Calculated properties

crystal & space group & case & functional & remark & result \\
\hline
WMn2Si & Fm-3m & (110) surface, 4.1 Å film & WC & doubtful: it includes the strain energy of another functional's geometry & surface formation energy 2.89 J m⁻² \\
Ta$_{2}$WMo$_{2}$ & Fmm2, #42 & - & optB88-vdW & - & DOS within ~0.2 eV of E$_{F}$ 0.567 states/eV per atom \\